Relaxed structures from a DFT study of Al(CH3)Cp adsorbed on Al/Cu-terminated θ-CuAl2(101)

They can include metastable forms and reference structures, such as a clean host or a free molecule. Learned potentials proposed many of the starting structures, and made any amorphous part.

A slab (Al49C6Cu24H8), relaxed in rev-vdW-DF2 with the first 30 atoms held:
87
Lattice="12.0884 0 0 -3.0221 11.6434 0 0 0 25" pbc="T T F"
Al 3.979 2.763 6
Al 10.023 2.763 6
Al 0.957 6.644 6
Al 7.001 6.644 6
Al -2.065 10.525 6
Al 3.979 10.525 6
Cu 0 1.254 6.348
Cu 6.044 1.254 6.348
Cu 3.022 5.135 6.348
Cu 9.066 5.135 6.348
Cu 0 9.016 6.348
Cu 6.044 9.016 6.348
Al 0.957 3.626 6.696
Al 7.001 3.626 6.696
Al 3.979 7.507 6.696
Al 10.023 7.507 6.696
Al 0.957 11.388 6.696
Al 7.001 11.388 6.696
Al 2.065 1.235 7.896
Al 8.11 1.235 7.896
Al -0.957 5.116 7.896
Al 5.088 5.116 7.896
Al 2.065 8.997 7.896
Al 8.11 8.997 7.896
Cu 3.022 3.607 8.244
Cu 9.066 3.607 8.244
Cu 0 7.488 8.244
Cu 6.044 7.488 8.244
Cu 3.022 11.369 8.244
Cu 9.066 11.369 8.244
Al 5.072 2.09 8.589
Al 11.117 2.095 8.572
Al 2.044 5.96 8.588
Al 8.084 5.958 8.576
Al -0.99 9.841 8.586
Al 5.055 9.823 8.583
Al 10.042 7.43 9.716
Al 0.958 11.325 9.745
Al 6.985 11.355 9.692
Al 0.975 3.567 9.758
Al 7.017 3.579 9.753
Al 3.989 7.433 9.762
Cu 3.013 2.038 10.141
Cu 9.041 2.055 10.133
Cu -0.013 5.909 10.15
Cu 2.992 9.795 10.137
Cu 6.031 5.917 10.151
Cu 9.03 9.823 10.185
Al 0.983 0.494 10.497
Al 6.986 0.501 10.47
Al 3.999 4.363 10.504
Al 10.026 4.372 10.508
Al 0.984 8.219 10.498
Al 7.001 8.248 10.53
Al 11.108 1.991 11.592
Al 8.064 5.86 11.647
Al -0.972 9.738 11.579
Al 5.027 9.739 11.594
Al 5.031 1.988 11.658
Al 2.024 5.856 11.654
Cu 9.091 0.432 11.946
Cu 9.115 8.144 11.949
Cu 3.049 0.412 12.028
Cu 0.022 4.288 12.038
Cu 6.072 4.294 12.044
Cu 3.049 8.178 12.04
Al 1.677 2.508 12.335
Al 7.698 2.488 12.326
Al -1.361 6.365 12.343
Al 4.675 6.372 12.346
Al 1.64 10.243 12.321
Al 7.73 10.36 12.351
Al 8.33 0.147 14.106
H -2.221 11.057 14.129
H 8.322 8.841 14.496
C 8.861 11.036 14.553
H 5.809 0.24 14.675
C 8.013 9.875 14.661
C 11.222 0.475 15.129
H 11.589 1.499 15.175
C 3.687 11.514 15.191
C 6.838 10.262 15.351
H 3.524 10.449 15.422
C 9.964 0.02 15.626
H 6.053 9.589 15.692
H 6.783 0.413 16.149
H 9.339 0.566 16.337

A slab (Al49C6Cu24H8), relaxed in rev-vdW-DF2 with the first 30 atoms held:
87
Lattice="12.0884 0 0 -3.0221 11.6434 0 0 0 25" pbc="T T F"
Al 3.979 2.763 6
Al 10.023 2.763 6
Al 0.957 6.644 6
Al 7.001 6.644 6
Al -2.065 10.525 6
Al 3.979 10.525 6
Cu 0 1.254 6.348
Cu 6.044 1.254 6.348
Cu 3.022 5.135 6.348
Cu 9.066 5.135 6.348
Cu 0 9.016 6.348
Cu 6.044 9.016 6.348
Al 0.957 3.626 6.696
Al 7.001 3.626 6.696
Al 3.979 7.507 6.696
Al 10.023 7.507 6.696
Al 0.957 11.388 6.696
Al 7.001 11.388 6.696
Al 2.065 1.235 7.896
Al 8.11 1.235 7.896
Al -0.957 5.116 7.896
Al 5.088 5.116 7.896
Al 2.065 8.997 7.896
Al 8.11 8.997 7.896
Cu 3.022 3.607 8.244
Cu 9.066 3.607 8.244
Cu 0 7.488 8.244
Cu 6.044 7.488 8.244
Cu 3.022 11.369 8.244
Cu 9.066 11.369 8.244
Al 5.069 2.082 8.591
Al 11.1 2.075 8.571
Al 2.021 5.959 8.592
Al 8.099 5.957 8.598
Al 5.065 9.85 8.582
Al -0.969 9.86 8.564
Al 0.973 3.545 9.702
Al 3.985 7.44 9.749
Al 10.021 7.491 9.731
Al 7.012 3.554 9.767
Al 0.978 11.328 9.757
Al 7.014 11.334 9.75
Cu 3.01 2.029 10.144
Cu 9.046 2.029 10.15
Cu 6.019 5.916 10.14
Cu 3.016 9.795 10.141
Cu 9.038 9.811 10.128
Cu -0.054 5.947 10.205
Al 0.964 0.483 10.506
Al 7.007 0.482 10.502
Al 4.006 4.345 10.499
Al 10.018 4.348 10.508
Al 0.99 8.245 10.491
Al 7.01 8.25 10.479
Al -0.96 9.755 11.538
Al 11.087 1.961 11.632
Al 2.045 5.851 11.587
Al 8.037 5.877 11.612
Al 5.04 1.985 11.658
Al 5.014 9.736 11.652
Cu 0.054 4.237 11.927
Cu 3.055 0.408 12.035
Cu 9.074 0.41 12.037
Cu 6.068 4.296 12.04
Cu 3.042 8.163 12.032
Cu 9.092 8.22 12.032
Al 1.675 2.486 12.337
Al 7.69 2.488 12.348
Al -1.454 6.369 12.336
Al 4.681 6.374 12.34
Al 7.612 10.204 12.325
Al 1.673 10.255 12.342
Al -2.251 9.162 14.07
H -1.032 4.758 14.308
H 0.828 6.735 14.394
H 0.589 0.064 14.49
C -1.223 5.804 14.563
C -0.209 6.809 14.721
C -2.267 10.829 15.133
C 9.68 6.277 15.193
H 8.735 5.741 15.252
C -0.772 7.893 15.401
C 9.934 7.562 15.698
H -1.32 10.989 15.672
H -0.224 8.762 15.765
H 9.005 10.806 15.876
H 9.274 8.121 16.364

A slab (Al49C6Cu24H8), relaxed in rev-vdW-DF2 with the first 30 atoms held:
87
Lattice="12.0884 0 0 -3.0221 11.6434 0 0 0 25" pbc="T T F"
Al 3.979 2.763 6
Al 10.023 2.763 6
Al 0.957 6.644 6
Al 7.001 6.644 6
Al -2.065 10.525 6
Al 3.979 10.525 6
Cu 0 1.254 6.348
Cu 6.044 1.254 6.348
Cu 3.022 5.135 6.348
Cu 9.066 5.135 6.348
Cu 0 9.016 6.348
Cu 6.044 9.016 6.348
Al 0.957 3.626 6.696
Al 7.001 3.626 6.696
Al 3.979 7.507 6.696
Al 10.023 7.507 6.696
Al 0.957 11.388 6.696
Al 7.001 11.388 6.696
Al 2.065 1.235 7.896
Al 8.11 1.235 7.896
Al -0.957 5.116 7.896
Al 5.088 5.116 7.896
Al 2.065 8.997 7.896
Al 8.11 8.997 7.896
Cu 3.022 3.607 8.244
Cu 9.066 3.607 8.244
Cu 0 7.488 8.244
Cu 6.044 7.488 8.244
Cu 3.022 11.369 8.244
Cu 9.066 11.369 8.244
Al 5.069 2.082 8.591
Al 11.1 2.075 8.572
Al 2.021 5.959 8.593
Al 8.098 5.956 8.597
Al 5.064 9.849 8.583
Al -0.969 9.86 8.564
Al 0.973 3.546 9.703
Al 3.984 7.44 9.75
Al 10.02 7.49 9.73
Al 7.012 3.554 9.766
Al 0.977 11.328 9.758
Al 7.013 11.334 9.75
Cu 3.009 2.029 10.144
Cu 9.045 2.029 10.15
Cu 6.018 5.915 10.14
Cu 3.015 9.795 10.142
Cu 9.038 9.811 10.128
Cu -0.054 5.948 10.205
Al 0.963 0.483 10.506
Al 7.007 0.482 10.502
Al 4.003 4.346 10.5
Al 10.018 4.347 10.507
Al 0.989 8.246 10.492
Al 7.008 8.25 10.479
Al -0.962 9.756 11.541
Al 11.087 1.962 11.632
Al 2.043 5.852 11.591
Al 8.035 5.875 11.607
Al 5.039 1.985 11.657
Al 5.014 9.736 11.653
Cu 0.053 4.239 11.929
Cu 3.054 0.409 12.034
Cu 9.075 0.409 12.037
Cu 6.066 4.296 12.04
Cu 3.04 8.164 12.033
Cu 9.091 8.216 12.028
Al 1.673 2.486 12.338
Al 7.689 2.488 12.347
Al -1.459 6.363 12.338
Al 4.68 6.374 12.341
Al 7.613 10.203 12.325
Al 1.671 10.254 12.344
Al -2.262 9.138 14.076
H -1.086 4.723 14.301
H 0.772 6.697 14.449
H 0.593 0.041 14.5
C -1.281 5.766 14.568
C -0.271 6.769 14.755
C -2.268 10.804 15.142
H 8.662 5.696 15.208
C 9.608 6.233 15.175
C -0.85 7.848 15.433
C 9.851 7.513 15.697
H -1.318 10.959 15.68
H -0.309 8.709 15.824
H 9.005 10.785 15.886
H 9.174 8.07 16.347

A slab (Al49C6Cu24H8), relaxed in rev-vdW-DF2 with the first 30 atoms held:
87
Lattice="12.0884 0 0 -3.0221 11.6434 0 0 0 25" pbc="T T F"
Al 3.979 2.763 6
Al 10.023 2.763 6
Al 0.957 6.644 6
Al 7.001 6.644 6
Al -2.065 10.525 6
Al 3.979 10.525 6
Cu 0 1.254 6.348
Cu 6.044 1.254 6.348
Cu 3.022 5.135 6.348
Cu 9.066 5.135 6.348
Cu 0 9.016 6.348
Cu 6.044 9.016 6.348
Al 0.957 3.626 6.696
Al 7.001 3.626 6.696
Al 3.979 7.507 6.696
Al 10.023 7.507 6.696
Al 0.957 11.388 6.696
Al 7.001 11.388 6.696
Al 2.065 1.235 7.896
Al 8.11 1.235 7.896
Al -0.957 5.116 7.896
Al 5.088 5.116 7.896
Al 2.065 8.997 7.896
Al 8.11 8.997 7.896
Cu 3.022 3.607 8.244
Cu 9.066 3.607 8.244
Cu 0 7.488 8.244
Cu 6.044 7.488 8.244
Cu 3.022 11.369 8.244
Cu 9.066 11.369 8.244
Al 5.062 2.077 8.577
Al 11.111 2.079 8.588
Al 2.033 5.942 8.582
Al 8.077 5.96 8.586
Al -0.971 9.853 8.589
Al 5.073 9.857 8.572
Al 7.02 3.549 9.717
Al 10.025 7.444 9.744
Al 3.964 7.473 9.691
Al 0.968 3.551 9.762
Al 0.974 11.341 9.755
Al 7.019 11.33 9.757
Cu 9.054 2.028 10.15
Cu -0.029 5.913 10.137
Cu 2.997 9.817 10.134
Cu 9.059 9.8 10.14
Cu 3.01 2.035 10.152
Cu 6.009 5.942 10.185
Al 0.978 0.481 10.504
Al 7.004 0.491 10.509
Al 10.051 4.337 10.498
Al 3.981 4.367 10.529
Al 0.944 8.262 10.471
Al 7.028 8.257 10.497
Al 5.042 1.979 11.648
Al 2.008 5.857 11.592
Al 8.096 5.857 11.579
Al 5.065 9.754 11.592
Al 11.091 1.974 11.654
Al -1.012 9.749 11.659
Cu 3.049 8.193 11.946
Cu 3.051 0.412 12.045
Cu 9.089 0.406 12.038
Cu 0.028 4.296 12.039
Cu 6.094 4.264 11.951
Cu 9.094 8.175 12.028
Al 1.654 2.491 12.347
Al 7.706 2.484 12.343
Al -1.38 6.363 12.32
Al 1.652 10.245 12.33
Al 7.724 10.274 12.333
Al 4.715 6.483 12.352
H 6.873 7.241 14.117
Al 2.304 7.902 14.11
H 5.369 5 14.501
C 5.87 7.204 14.547
C 5.041 6.029 14.658
H -0.211 7.981 14.708
C 5.193 8.276 15.124
C 0.69 7.575 15.192
H 5.544 9.305 15.168
C 3.862 6.398 15.353
H 0.522 6.497 15.353
C 3.943 7.801 15.624
H 3.089 5.713 15.698
H 0.776 8.052 16.183
H 3.312 8.337 16.338

A slab (Al49C6Cu24H8), relaxed in rev-vdW-DF2 with the first 30 atoms held:
87
Lattice="12.0884 0 0 -3.0221 11.6434 0 0 0 25" pbc="T T F"
Al 3.979 2.763 6
Al 10.023 2.763 6
Al 0.957 6.644 6
Al 7.001 6.644 6
Al -2.065 10.525 6
Al 3.979 10.525 6
Cu 0 1.254 6.348
Cu 6.044 1.254 6.348
Cu 3.022 5.135 6.348
Cu 9.066 5.135 6.348
Cu 0 9.016 6.348
Cu 6.044 9.016 6.348
Al 0.957 3.626 6.696
Al 7.001 3.626 6.696
Al 3.979 7.507 6.696
Al 10.023 7.507 6.696
Al 0.957 11.388 6.696
Al 7.001 11.388 6.696
Al 2.065 1.235 7.896
Al 8.11 1.235 7.896
Al -0.957 5.116 7.896
Al 5.088 5.116 7.896
Al 2.065 8.997 7.896
Al 8.11 8.997 7.896
Cu 3.022 3.607 8.244
Cu 9.066 3.607 8.244
Cu 0 7.488 8.244
Cu 6.044 7.488 8.244
Cu 3.022 11.369 8.244
Cu 9.066 11.369 8.244
Al 5.075 2.08 8.589
Al 11.111 2.077 8.588
Al 2.066 5.97 8.606
Al 8.087 5.962 8.578
Al -0.969 9.847 8.592
Al 5.071 9.846 8.588
Al 0.963 3.559 9.748
Al 10.032 7.447 9.745
Al 7.003 3.574 9.774
Al 4.014 7.461 9.78
Al 0.976 11.321 9.767
Al 7.01 11.326 9.764
Cu 3.004 2.035 10.144
Cu 9.048 2.042 10.149
Cu -0.013 5.92 10.136
Cu 6.019 5.922 10.14
Cu 9.051 9.799 10.145
Cu 3.012 9.797 10.152
Al 0.965 0.475 10.502
Al 7.018 0.478 10.499
Al 4.001 4.363 10.5
Al 10.049 4.36 10.501
Al 0.977 8.25 10.498
Al 6.995 8.253 10.516
Al 5.04 1.985 11.611
Al 2.011 5.87 11.634
Al 8.095 5.886 11.556
Al 11.08 1.981 11.651
Al -0.998 9.743 11.65
Al 5.04 9.755 11.657
Cu 3.049 0.411 12.034
Cu 9.088 0.418 12.044
Cu 0.022 4.295 12.024
Cu 3.059 8.172 12.042
Cu 9.09 8.182 12.028
Cu 6.081 4.322 12.078
Al 1.632 2.473 12.323
Al 7.685 2.475 12.34
Al -1.336 6.408 12.328
Al 4.62 6.313 12.412
Al 1.657 10.248 12.357
Al 7.703 10.264 12.35
Al 6.375 5.035 14.376
H 2.188 4.609 14.513
H 8.975 5.041 14.672
H 3.858 2.558 14.965
C 3.156 4.669 15.008
H 8.303 6.642 15.029
C 8.123 5.559 15.141
C 4.024 3.598 15.244
H 3.329 6.854 15.449
C 3.755 5.853 15.496
C 5.192 4.094 15.896
C 5.003 5.525 16.068
H 8.142 5.33 16.22
H 5.93 3.488 16.425
H 5.626 6.182 16.674
